Calculations on LuScGa2O6 in P-3 with MACE-MPA-0 (machine-learned potential) yield an elastic constant C44 of 110.0 GPa, a Poisson's ratio (Hill average) of 0.291, a longitudinal speed of sound in a polycrystal of 6.486 km/s, a transverse speed of sound in a polycrystal of 3.520 km/s and an elastic Debye temperature of 516.0 K. Calculations on Ga4Al4Se7S in P3m1 with PET-MAD-S 1.6+D3(BJ) (machine-learned potential) yield an elastic constant C44 of 9.69 GPa and a Poisson's ratio (Hill average) of 0.255. With PET-OMat-S (machine-learned potential), we obtain for La2FeHgO6 in R-3 an elastic constant C44 of 8.30 GPa, a Poisson's ratio (Hill average) of 0.429, a longitudinal speed of sound in a polycrystal of 4.013 km/s, a transverse speed of sound in a polycrystal of 1.410 km/s and an elastic Debye temperature of 197.7 K. Calculations on ScCuSO in R3m with MACE-MPA-0 (machine-learned potential) yield an elastic constant C44 of 12.91 GPa and a Poisson's ratio (Hill average) of 0.345. With PET-OMAD-S (machine-learned potential), we obtain for TlCdSbBr6 in P312 an elastic constant C44 of 6.62 GPa, a Poisson's ratio (Hill average) of 0.356, a longitudinal speed of sound in a polycrystal of 2.183 km/s, a transverse speed of sound in a polycrystal of 1.032 km/s and an elastic Debye temperature of 105.9 K. Calculations on Co2Cu2Ni3 in R3m with SevenNet-l3i5 (machine-learned potential) yield an elastic constant C44 of 58.78 GPa, a Poisson's ratio (Hill average) of 0.341, a longitudinal speed of sound in a polycrystal of 5.801 km/s, a transverse speed of sound in a polycrystal of 2.847 km/s and an elastic Debye temperature of 426.9 K. With PET-OMAD-S (machine-learned potential), we obtain for Sc4ZrAg5 in P4/mmm an elastic constant C44 of 50.44 GPa, a Poisson's ratio (Hill average) of 0.358, a longitudinal speed of sound in a polycrystal of 4.284 km/s, a transverse speed of sound in a polycrystal of 2.014 km/s and an elastic Debye temperature of 251.5 K. Calculations on Cs2TaSBr5 in I4mm with PET-OMAD-S (machine-learned potential) yield an elastic constant C44 of 6.89 GPa, a Poisson's ratio (Hill average) of 0.278, a longitudinal speed of sound in a polycrystal of 2.017 km/s, a transverse speed of sound in a polycrystal of 1.117 km/s and an elastic Debye temperature of 115.3 K. With PET-OMat-S (machine-learned potential), we obtain for Fe5Ga in P-3m1 an elastic constant C44 of 52.89 GPa, a Poisson's ratio (Hill average) of 0.314, a longitudinal speed of sound in a polycrystal of 5.027 km/s, a transverse speed of sound in a polycrystal of 2.619 km/s and an elastic Debye temperature of 383.2 K. Calculations on Sc3Fe2Cu6Ni in R-3m with PET-OMat-S (machine-learned potential) yield an elastic constant C44 of 46.97 GPa, a Poisson's ratio (Hill average) of 0.337, a longitudinal speed of sound in a polycrystal of 5.076 km/s, a transverse speed of sound in a polycrystal of 2.519 km/s and an elastic Debye temperature of 347.6 K. With SevenNet-0 (machine-learned potential), we obtain for BaTl2Se2O8 in R-3m an elastic constant C44 of 4.79 GPa and a Poisson's ratio (Hill average) of 0.404. With GGA-PBEsol, we obtain for Ca3Hg3As2Sb in P-62m (remark: doubtful: the cell is unstable against strain in DFT) an elastic constant C44 of 3.13 GPa, a Poisson's ratio (Hill average) of 0.443, a longitudinal speed of sound in a polycrystal of 2.834 km/s, a transverse speed of sound in a polycrystal of 0.906 km/s and an elastic Debye temperature of 105.4 K. Calculations on La3O in R-3c with MACE-MPA-0 (machine-learned potential) yield an elastic constant C44 of 16.26 GPa, a Poisson's ratio (Hill average) of 0.323, a longitudinal speed of sound in a polycrystal of 3.267 km/s, a transverse speed of sound in a polycrystal of 1.669 km/s and an elastic Debye temperature of 186.5 K. With SevenNet-l3i5 (machine-learned potential), we obtain for VCoSi in R-3m an elastic constant C44 of 41.30 GPa, a Poisson's ratio (Hill average) of 0.452, a longitudinal speed of sound in a polycrystal of 6.156 km/s, a transverse speed of sound in a polycrystal of 1.818 km/s and an elastic Debye temperature of 258.9 K. With MACE-MPA-0 (machine-learned potential), we obtain for MgSc2Ru in P4/mmm an elastic constant C44 of 49.69 GPa, a Poisson's ratio (Hill average) of 0.268, a longitudinal speed of sound in a polycrystal of 5.095 km/s, a transverse speed of sound in a polycrystal of 2.868 km/s and an elastic Debye temperature of 349.9 K. Calculations on CsHgInCl6 in P312 with PET-OMat-S (machine-learned potential) yield an elastic constant C44 of 4.84 GPa, a Poisson's ratio (Hill average) of 0.362, a longitudinal speed of sound in a polycrystal of 2.359 km/s, a transverse speed of sound in a polycrystal of 1.098 km/s and an elastic Debye temperature of 111.7 K. Calculations on Nb2MnCu9 in P4/mmm with PET-OMat-S (machine-learned potential) (remark: not the ground state) yield an elastic constant C44 of 50.28 GPa and a Poisson's ratio (Hill average) of 0.427. With PET-OMat-S (machine-learned potential), we obtain for Cs2MgZnP2 in P-4m2 an elastic constant C44 of 9.98 GPa, a Poisson's ratio (Hill average) of 0.201, a longitudinal speed of sound in a polycrystal of 3.156 km/s, a transverse speed of sound in a polycrystal of 1.931 km/s and an elastic Debye temperature of 204.1 K. Calculations on LiCd2GaSe4 in I-42m with MACE-MPA-0+D3(BJ) (machine-learned potential) yield an elastic constant C44 of 22.92 GPa, a Poisson's ratio (Hill average) of 0.343, a longitudinal speed of sound in a polycrystal of 3.545 km/s, a transverse speed of sound in a polycrystal of 1.732 km/s and an elastic Debye temperature of 196.0 K. Calculations on LiTi2C in R-3m with PET-OMat-S (machine-learned potential) yield an elastic constant C44 of 10.87 GPa and a Poisson's ratio (Hill average) of 0.265. With PET-OMat-S (machine-learned potential), we obtain for UAuAs2 in P4/nmm an elastic constant C44 of 5.26 GPa and a Poisson's ratio (Hill average) of 0.409. With HSE06+D3, we obtain for gold monocyanide in R3m an elastic constant C44 of -0.56 GPa. Calculations on CdHfPd2 in Fm-3m with HSE yield an elastic constant C44 of 66.60 GPa, a Poisson's ratio (Hill average) of 0.371, a longitudinal speed of sound in a polycrystal of 4.111 km/s, a transverse speed of sound in a polycrystal of 1.860 km/s and an elastic Debye temperature of 240.8 K. With PET-OMAD-S (machine-learned potential), we obtain for Sc3Cu2Li in P4/mmm (on the lattice of Sc3Cu2Zn) an elastic constant C44 of 45.45 GPa, a Poisson's ratio (Hill average) of 0.295, a longitudinal speed of sound in a polycrystal of 5.049 km/s, a transverse speed of sound in a polycrystal of 2.724 km/s and an elastic Debye temperature of 352.0 K.